{"compound": "Hf₂ZrRh", "space_group": "P4/mmm", "method": "r²SCAN-L", "formation energy per atom [eV atom⁻¹]": -0.44}
{"compound": "Ba₂SrMn₂O₈", "space_group": "R3̄m", "method": "GGA-PBEsol", "formation energy per atom [eV atom⁻¹]": -2.38}
{"compound": "RbNaTeI₆", "space_group": "P312", "method": "GGA-PBEsol", "formation energy per atom [eV atom⁻¹]": -0.85}
{"compound": "orpiment (arsenic trisulfide)", "method": "r²SCAN+D3(BJ)", "formation energy per atom [eV atom⁻¹]": -0.24, "experiment": "formation enthalpy = -0.199 eV/atom (orpiment, 298.15 K)"}
{"compound": "In5GaP6", "space_group": "P31m", "method": "LDA", "remark": "doubtful: it includes the strain energy of another functional's geometry", "formation energy per atom [eV atom⁻¹]": -0.23}
{"compound": "Rh2MgIn", "space_group": "P4/mmm", "method": "GGA-PBEsol", "formation energy per atom [eV atom⁻¹]": -0.48}
{"compound": "CsMgAgSe₂", "space_group": "Cmme", "method": "PET-OMAD-S+D3(BJ) (machine-learned potential)", "formation energy per atom [eV atom⁻¹]": -0.92}
{"compound": "Ti2SiAsTe2", "space_group": "P-4m2", "method": "SCAN+rVV10", "formation energy per atom [eV atom⁻¹]": -0.68}
{"compound": "In₂AlN₂Sb", "space_group": "P3m1", "method": "r²SCAN", "formation energy per atom [eV atom⁻¹]": -0.17}
{"compound": "C₅Sn₃", "space_group": "R3m", "method": "SevenNet-l3i5 (machine-learned potential)", "formation energy per atom [eV atom⁻¹]": 1.36}
{"compound": "La₂CuOsSi₆", "space_group": "Amm2", "method": "r²SCAN+SOC", "formation energy per atom [eV atom⁻¹]": -0.56}
{"compound": "BeAg₂GeO₄", "space_group": "I4̄", "method": "r²SCAN", "formation energy per atom [eV atom⁻¹]": -1.48}